Calculated properties

[MACE-MPA-0 (machine-learned potential)] HfO4Ti (space group P2_1, No. 4), neutral Ti-site vacancy (V_Ti), 24-atom supercell, elemental reference states: energy of formation = 13.6 eV
[PET-OMat-S (machine-learned potential)] InAlP2 (space group P3m1), neutral Al vacancy (site 1 of 2), 32-atom cell, from the pure elements: energy of formation = 4.6 eV
[DFT (PBE)] As2BaOTi2 (space group P4/mmm, No. 123), neutral antisite As on the Ti sublattice (As_Ti), 24-atom supercell, elemental reference states (remark: doubtful: it includes the strain energy of another functional's geometry): energy of formation = 4.3 eV
[DFT (PBEsol)] Ga3AlO6 (space group Cm), neutral Al-on-Ga antisite (site 1 of 3), 30-atom cell, from the pure elements (remark: doubtful: it includes the strain energy of another functional's geometry): energy of formation = -2.8 eV
[DFT (PBEsol)] HgSSeZn (space group R3m, No. 160), neutral Zn-site vacancy (V_Zn) (next to 4 S), 48-atom supercell, elemental reference states: energy of formation = 3.1 eV
[DFT (PBE)] GaN3ScY (space group P3m1, No. 156), neutral N interstitial (N_i), in-plane strain: -3% biaxial, plane: (0001), cell size: 24 atoms, μ_i = μ_i(pure element): energy of formation = 3.6 eV
[PBE+D3(BJ)] Ca6PBiCl6 (space group P4/mmm), neutral Cu interstitial, 28-atom cell, from the pure elements (remark: doubtful: it includes the strain energy of another functional's geometry): energy of formation = 2.4 eV
[DFT (PBEsol)] Al2GaInSe6 (space group R3, No. 146), neutral Li interstitial (Li_i), 30-atom supercell, elemental reference states (remark: doubtful): energy of formation = -1.0 eV
[PET-OMAD-S (machine-learned potential)] Ca3Mg8Sr (space group P3m1, No. 156), neutral Ca-site vacancy (V_Ca) (next to 4 Ca and 12 Mg), 36-atom supercell, elemental reference states: energy of formation = 1.6 eV
[PET-MAD-S 1.6 (machine-learned potential)] W2Mo2Ge3Si5 (space group Pm), neutral Mo vacancy (next to 5 Ge and 5 Si), 24-atom cell, from the pure elements: energy of formation = 3.3 eV
[DFT (PBE)] Al2B6Ru (space group R-3m, No. 166), neutral Al-site vacancy (V_Al), 36-atom supercell, elemental reference states: energy of formation = -1.6 eV
[SCAN] As3In6N2Sb (space group P3m1, No. 156), neutral N-site vacancy (V_N) (site 2 of 2), 36-atom supercell, elemental reference states (remark: doubtful: it includes the strain energy of another functional's geometry): energy of formation = -0.6 eV
[DFT (PBEsol)] BaFe2Al9 (space group P6/mmm), neutral Al vacancy (2-fold site), 24-atom cell, from the pure elements: energy of formation = 2.8 eV
[PBE+D3] Al3In5N8 (space group Cm, No. 8), neutral In-site vacancy (V_In) (site 3 of 5), 32-atom supercell, elemental reference states (remark: doubtful: it includes the strain energy of another functional's geometry): energy of formation = 5.9 eV
[DFT (PBEsol)] Ge2Si3 (space group Imm2), neutral Ge vacancy (site 4 of 4), 30-atom cell, Ge-rich (remark: doubtful: it includes the strain energy of another functional's geometry): energy of formation = 3.2 eV
[PET-OMat-S (machine-learned potential)] MoVS3Se (space group P3m1), neutral Se vacancy, 24-atom cell, from the pure elements (remark: doubtful: it includes the strain energy of another functional's geometry): energy of formation = 2.4 eV
[DFT (PBEsol)] AsIn3P2 (space group Imm2, No. 44), neutral antisite As on the P sublattice (As_P), 30-atom supercell, elemental reference states: energy of formation = 0.0 eV
[PBE+D4] Hg3Li (space group P63/mmc), neutral Li-on-Hg antisite, 24-atom cell, Li-rich (remark: doubtful: it includes the strain energy of another functional's geometry): energy of formation = -0.5 eV
[revPBE] CoAgAl2 (space group P4/mmm), neutral Al-on-Co antisite, under -2.4% of biaxial strain in the (001) plane (on the ordered crystal's own axes), 32-atom cell, from the pure elements (remark: doubtful: it includes the strain energy of another functional's geometry): energy of formation = 1.9 eV
[DFT-LDA] ZrGeO4 (space group I41/a), neutral O vacancy, 24-atom cell, from the pure elements (remark: doubtful: it includes the strain energy of another functional's geometry): energy of formation = 4.3 eV
[PET-OMAD-S (machine-learned potential)] Ge8S2Se3Te3 (space group Pm, No. 6), neutral Ge-site vacancy (V_Ge) (site 5 of 8), 32-atom supercell, elemental reference states (remark: doubtful: it includes the strain energy of another functional's geometry): energy of formation = 0.4 eV
[DFT (PBE)] kotulskite (PdTe) (space group P6_3/mmc, No. 194), neutral Pd interstitial (Pd_i), supercell size: 32 atoms, chemical potential limit: Pd-rich (remark: doubtful: it includes the strain energy of another functional's geometry): energy of formation = 1.5 eV
[DFT (r2SCAN)] AsBIn2P2 (space group I-4m2, No. 119), neutral antisite In on the As sublattice (In_As), 30-atom supercell, elemental reference states: energy of formation = 2.0 eV
[DFT (PBEsol)] GaInN2 (space group P3m1, No. 156), neutral In-site vacancy (V_In) (site 1 of 3), 36-atom supercell, elemental reference states: energy of formation = 6.0 eV
[SevenNet-l3i5 (machine-learned potential)] β-Cl2Mg, neutral Mg-site vacancy (V_Mg), supercell size: 27 atoms, chemical potential limit: Cl-rich (remark: doubtful: it includes the strain energy of another functional's geometry): energy of formation = 1.7 eV
[MS2] AsB3P2 (space group I-4m2, No. 119), neutral B-site vacancy (V_B) (next to 2 As and 2 P), 30-atom supercell, elemental reference states (remark: doubtful: it includes the strain energy of another functional's geometry): energy of formation = 3.7 eV
[vdW-DF-cx] HfMo2Si2Zr (space group Pmc2_1, No. 26), neutral antisite Hf on the Zr sublattice (Hf_Zr), 24-atom supercell, elemental reference states (remark: doubtful: it includes the strain energy of another functional's geometry): energy of formation = 0.1 eV
[DFT (r2SCAN)] CNb (space group P6_3/mmc, No. 194), neutral H interstitial (H_i), supercell size: 36 atoms, chemical potential limit: Nb-rich (remark: doubtful: it includes the strain energy of another functional's geometry): energy of formation = 1.0 eV
[MACE-MPA-0 (machine-learned potential)] willemite-II Si3N4 (space group I-43d), neutral Si-on-N antisite, 28-atom cell, Si-rich: energy of formation = 4.7 eV
[DFT (r2SCAN)] Nb3P4Ta (space group C2, No. 5), neutral P-site vacancy (V_P) (site 3 of 3), 32-atom supercell, elemental reference states: energy of formation = 4.5 eV
[DFT (r2SCAN)] anatase HfO2 (space group I41/amd), neutral Hf vacancy, 30-atom cell, Hf-rich: energy of formation = 18.9 eV
[MACE-MPA-0 (machine-learned potential)] O3SiZn (space group P-1, No. 2), neutral O-site vacancy (V_O) (site 2 of 3), 30-atom supercell, elemental reference states (remark: doubtful: it relaxed to a cell whose proportions differ from the given one's by over 8%): energy of formation = 5.3 eV